Computed values

La₂RhPt₄Sn₃ (space group #115) by r²SCAN -> bare plasma frequency ω_pl 3.03 eV, square root of the mean-square Fermi velocity 3.62 ×10⁵ m/s, ρ_0λ product 21.9 ×10⁻¹⁶ Ω m², minimum plasma frequency 2.14 eV, maximum Drude plasma frequency 3.39 eV, electrical resistivity times electron mean free path (ρ·λ) for transport along the best axis 17.7 ×10⁻¹⁶ Ω m²
HfRhGa₄ (space group #63) by r²SCAN -> bare plasma frequency ω_pl 4.04 eV, square root of the mean-square Fermi velocity 6.08 ×10⁵ m/s, ρ_0λ product 19.4 ×10⁻¹⁶ Ω m², minimum plasma frequency 3.07 eV, maximum Drude plasma frequency 5.05 eV, electrical resistivity times electron mean free path (ρ·λ) for transport along the best axis 13.0 ×10⁻¹⁶ Ω m²
Ca₈In₂Ga (space group #12) by r²SCAN -> bare plasma frequency ω_pl 1.67 eV, square root of the mean-square Fermi velocity 3.62 ×10⁵ m/s, ρ_0λ product 67.6 ×10⁻¹⁶ Ω m², minimum plasma frequency 1.11 eV, maximum Drude plasma frequency 2.17 eV, electrical resistivity times electron mean free path (ρ·λ) for transport along the best axis 41.2 ×10⁻¹⁶ Ω m²
VFePd₄ (space group #123) by r²SCAN -> bare plasma frequency ω_pl 4.48 eV, square root of the mean-square Fermi velocity 3.88 ×10⁵ m/s, ρ_0λ product 10.7 ×10⁻¹⁶ Ω m², minimum plasma frequency 1.77 eV, maximum Drude plasma frequency 5.35 eV, electrical resistivity times electron mean free path (ρ·λ) for transport along the best axis 7.61 ×10⁻¹⁶ Ω m²
Sc₅CoBi₂ (space group #55) by r²SCAN -> bare plasma frequency ω_pl 1.31 eV, square root of the mean-square Fermi velocity 1.95 ×10⁵ m/s, ρ_0λ product 61.7 ×10⁻¹⁶ Ω m², minimum plasma frequency 0.87 eV, maximum Drude plasma frequency 1.68 eV, electrical resistivity times electron mean free path (ρ·λ) for transport along the best axis 41.4 ×10⁻¹⁶ Ω m²
La2TaIr4Ge3 (space group P-4m2) by r²SCAN -> bare plasma frequency ω_pl 2.20 eV, square root of the mean-square Fermi velocity 2.31 ×10⁵ m/s, ρ_0λ product 29.3 ×10⁻¹⁶ Ω m², minimum plasma frequency 1.10 eV, maximum Drude plasma frequency 2.58 eV, electrical resistivity times electron mean free path (ρ·λ) for transport along the best axis 22.5 ×10⁻¹⁶ Ω m²
Nb₂Mn₃Co (space group #166) by r²SCAN -> bare plasma frequency ω_pl 1.72 eV, square root of the mean-square Fermi velocity 1.31 ×10⁵ m/s, ρ_0λ product 23.5 ×10⁻¹⁶ Ω m², minimum plasma frequency 1.66 eV, maximum Drude plasma frequency 1.84 eV, electrical resistivity times electron mean free path (ρ·λ) for transport along the best axis 21.2 ×10⁻¹⁶ Ω m²
Y2MgHf (space group P4/mmm) by r²SCAN -> bare plasma frequency ω_pl 2.01 eV, square root of the mean-square Fermi velocity 3.06 ×10⁵ m/s, ρ_0λ product 41.2 ×10⁻¹⁶ Ω m², minimum plasma frequency 1.60 eV, maximum Drude plasma frequency 2.18 eV, electrical resistivity times electron mean free path (ρ·λ) for transport along the best axis 33.9 ×10⁻¹⁶ Ω m²
Pt₂AgAu (space group #166) by r²SCAN -> bare plasma frequency ω_pl 7.00 eV, square root of the mean-square Fermi velocity 8.53 ×10⁵ m/s, ρ_0λ product 8.72 ×10⁻¹⁶ Ω m², minimum plasma frequency 5.47 eV, maximum Drude plasma frequency 7.65 eV, electrical resistivity times electron mean free path (ρ·λ) for transport along the best axis 7.23 ×10⁻¹⁶ Ω m²
Zr₂Ti₃Cu₂ (space group #160) by r²SCAN -> bare plasma frequency ω_pl 2.18 eV, square root of the mean-square Fermi velocity 2.18 ×10⁵ m/s, ρ_0λ product 24.4 ×10⁻¹⁶ Ω m², minimum plasma frequency 2.15 eV, maximum Drude plasma frequency 2.24 eV, electrical resistivity times electron mean free path (ρ·λ) for transport along the best axis 24.2 ×10⁻¹⁶ Ω m²
TiTaNi₃ (space group #12) by r²SCAN -> bare plasma frequency ω_pl 2.74 eV, square root of the mean-square Fermi velocity 2.62 ×10⁵ m/s, ρ_0λ product 20.1 ×10⁻¹⁶ Ω m², minimum plasma frequency 2.40 eV, maximum Drude plasma frequency 2.90 eV, electrical resistivity times electron mean free path (ρ·λ) for transport along the best axis 17.7 ×10⁻¹⁶ Ω m²
LaTh3N4 (space group Cmmm) by r²SCAN -> bare plasma frequency ω_pl 4.79 eV, square root of the mean-square Fermi velocity 6.43 ×10⁵ m/s, ρ_0λ product 14.6 ×10⁻¹⁶ Ω m², minimum plasma frequency 4.63 eV, maximum Drude plasma frequency 4.93 eV, electrical resistivity times electron mean free path (ρ·λ) for transport along the best axis 14.3 ×10⁻¹⁶ Ω m²
Li₈AuIn₂ (space group #166) by r²SCAN -> bare plasma frequency ω_pl 5.03 eV, square root of the mean-square Fermi velocity 7.54 ×10⁵ m/s, ρ_0λ product 15.5 ×10⁻¹⁶ Ω m², minimum plasma frequency 4.05 eV, maximum Drude plasma frequency 5.45 eV, electrical resistivity times electron mean free path (ρ·λ) for transport along the best axis 13.1 ×10⁻¹⁶ Ω m²
Ba₆Pt₂Zn (space group #162) by r²SCAN -> bare plasma frequency ω_pl 1.88 eV, square root of the mean-square Fermi velocity 3.77 ×10⁵ m/s, ρ_0λ product 53.7 ×10⁻¹⁶ Ω m², minimum plasma frequency 1.66 eV, maximum Drude plasma frequency 2.27 eV, electrical resistivity times electron mean free path (ρ·λ) for transport along the best axis 38.4 ×10⁻¹⁶ Ω m²
PrAs (space group #123) by r²SCAN+rVV10 -> bare plasma frequency ω_pl 3.82 eV, square root of the mean-square Fermi velocity 7.18 ×10⁵ m/s, ρ_0λ product 25.8 ×10⁻¹⁶ Ω m², minimum plasma frequency 2.56 eV, maximum Drude plasma frequency 5.53 eV, electrical resistivity times electron mean free path (ρ·λ) for transport along the best axis 13.2 ×10⁻¹⁶ Ω m²
Co₂Si (space group #62) by r²SCAN -> bare plasma frequency ω_pl 2.98 eV, square root of the mean-square Fermi velocity 2.78 ×10⁵ m/s, ρ_0λ product 17.2 ×10⁻¹⁶ Ω m², minimum plasma frequency 2.56 eV, maximum Drude plasma frequency 3.58 eV, electrical resistivity times electron mean free path (ρ·λ) for transport along the best axis 11.9 ×10⁻¹⁶ Ω m²
RhPtBi₆ (space group #12) by r²SCAN+rVV10 -> bare plasma frequency ω_pl 2.66 eV, square root of the mean-square Fermi velocity 3.68 ×10⁵ m/s, ρ_0λ product 28.5 ×10⁻¹⁶ Ω m², minimum plasma frequency 2.56 eV, maximum Drude plasma frequency 2.72 eV, electrical resistivity times electron mean free path (ρ·λ) for transport along the best axis 27.2 ×10⁻¹⁶ Ω m²
CeCoC₂ (space group #9) by r²SCAN -> bare plasma frequency ω_pl 1.09 eV, square root of the mean-square Fermi velocity 0.95 ×10⁵ m/s, ρ_0λ product 47.3 ×10⁻¹⁶ Ω m², minimum plasma frequency 0.95 eV, maximum Drude plasma frequency 1.20 eV, electrical resistivity times electron mean free path (ρ·λ) for transport along the best axis 38.0 ×10⁻¹⁶ Ω m²
MgZrNiIr (space group #216) by r²SCAN -> bare plasma frequency ω_pl 5.35 eV, square root of the mean-square Fermi velocity 5.44 ×10⁵ m/s, ρ_0λ product 9.66 ×10⁻¹⁶ Ω m²
La₂Ni₄GeP₃ (space group #99) by r²SCAN -> bare plasma frequency ω_pl 4.01 eV, square root of the mean-square Fermi velocity 4.62 ×10⁵ m/s, ρ_0λ product 14.5 ×10⁻¹⁶ Ω m², minimum plasma frequency 3.91 eV, maximum Drude plasma frequency 4.21 eV, electrical resistivity times electron mean free path (ρ·λ) for transport along the best axis 13.6 ×10⁻¹⁶ Ω m²
Ca₅ScMg₆ (space group #71) by r²SCAN -> bare plasma frequency ω_pl 4.16 eV, square root of the mean-square Fermi velocity 5.08 ×10⁵ m/s, ρ_0λ product 15.4 ×10⁻¹⁶ Ω m², minimum plasma frequency 3.98 eV, maximum Drude plasma frequency 4.39 eV, electrical resistivity times electron mean free path (ρ·λ) for transport along the best axis 14.4 ×10⁻¹⁶ Ω m²
BaAg₂GaSe₄ (space group #23) by r²SCAN+rVV10 -> bare plasma frequency ω_pl 2.03 eV, square root of the mean-square Fermi velocity 3.09 ×10⁵ m/s, ρ_0λ product 43.0 ×10⁻¹⁶ Ω m², minimum plasma frequency 1.81 eV, maximum Drude plasma frequency 2.22 eV, electrical resistivity times electron mean free path (ρ·λ) for transport along the best axis 35.3 ×10⁻¹⁶ Ω m²
TbFe₄Al₈ (space group #139) by r²SCAN -> bare plasma frequency ω_pl 3.93 eV, square root of the mean-square Fermi velocity 4.27 ×10⁵ m/s, ρ_0λ product 15.5 ×10⁻¹⁶ Ω m², minimum plasma frequency 3.03 eV, maximum Drude plasma frequency 4.31 eV, electrical resistivity times electron mean free path (ρ·λ) for transport along the best axis 13.0 ×10⁻¹⁶ Ω m²
PuFe₂GeC (space group #63) by r²SCAN -> bare plasma frequency ω_pl 1.63 eV, square root of the mean-square Fermi velocity 1.24 ×10⁵ m/s, ρ_0λ product 26.3 ×10⁻¹⁶ Ω m², minimum plasma frequency 0.80 eV, maximum Drude plasma frequency 2.03 eV, electrical resistivity times electron mean free path (ρ·λ) for transport along the best axis 19.1 ×10⁻¹⁶ Ω m²
La3Pd4As4 (space group Immm) by r²SCAN -> bare plasma frequency ω_pl 2.47 eV, square root of the mean-square Fermi velocity 3.78 ×10⁵ m/s, ρ_0λ product 31.8 ×10⁻¹⁶ Ω m², minimum plasma frequency 1.19 eV, maximum Drude plasma frequency 2.93 eV, electrical resistivity times electron mean free path (ρ·λ) for transport along the best axis 22.3 ×10⁻¹⁶ Ω m²
Sc3Co6Si2 (space group Im-3m) by r²SCAN -> bare plasma frequency ω_pl 1.84 eV, square root of the mean-square Fermi velocity 1.75 ×10⁵ m/s, ρ_0λ product 29.3 ×10⁻¹⁶ Ω m², current spin polarization 51 %
SrRh₂H₇ (space group #65) by r²SCAN -> bare plasma frequency ω_pl 4.65 eV, square root of the mean-square Fermi velocity 9.88 ×10⁵ m/s, ρ_0λ product 22.8 ×10⁻¹⁶ Ω m², minimum plasma frequency 1.00 eV, maximum Drude plasma frequency 7.84 eV, electrical resistivity times electron mean free path (ρ·λ) for transport along the best axis 8.24 ×10⁻¹⁶ Ω m²
ScHf₅Ru₄ (space group #123) by r²SCAN -> bare plasma frequency ω_pl 2.38 eV, square root of the mean-square Fermi velocity 3.60 ×10⁵ m/s, ρ_0λ product 34.7 ×10⁻¹⁶ Ω m², minimum plasma frequency 1.44 eV, maximum Drude plasma frequency 2.73 eV, electrical resistivity times electron mean free path (ρ·λ) for transport along the best axis 27.3 ×10⁻¹⁶ Ω m²
Y₅Ir₄In (space group #123) by r²SCAN -> bare plasma frequency ω_pl 3.94 eV, square root of the mean-square Fermi velocity 5.66 ×10⁵ m/s, ρ_0λ product 20.6 ×10⁻¹⁶ Ω m², minimum plasma frequency 3.90 eV, maximum Drude plasma frequency 4.01 eV, electrical resistivity times electron mean free path (ρ·λ) for transport along the best axis 19.5 ×10⁻¹⁶ Ω m²
Y₃In₂Ga₂ (space group #12) by r²SCAN -> bare plasma frequency ω_pl 3.47 eV, square root of the mean-square Fermi velocity 4.23 ×10⁵ m/s, ρ_0λ product 18.8 ×10⁻¹⁶ Ω m², minimum plasma frequency 2.73 eV, maximum Drude plasma frequency 4.01 eV, electrical resistivity times electron mean free path (ρ·λ) for transport along the best axis 15.2 ×10⁻¹⁶ Ω m²
Hf2MnCo2 (space group Immm) by r²SCAN -> bare plasma frequency ω_pl 3.09 eV, square root of the mean-square Fermi velocity 2.92 ×10⁵ m/s, ρ_0λ product 16.0 ×10⁻¹⁶ Ω m², minimum plasma frequency 2.51 eV, maximum Drude plasma frequency 3.77 eV, electrical resistivity times electron mean free path (ρ·λ) for transport along the best axis 10.8 ×10⁻¹⁶ Ω m²
ZrNbNi₂Ge₄ (space group #99) by r²SCAN -> bare plasma frequency ω_pl 2.71 eV, square root of the mean-square Fermi velocity 3.67 ×10⁵ m/s, ρ_0λ product 26.7 ×10⁻¹⁶ Ω m², minimum plasma frequency 2.23 eV, maximum Drude plasma frequency 2.93 eV, electrical resistivity times electron mean free path (ρ·λ) for transport along the best axis 23.2 ×10⁻¹⁶ Ω m²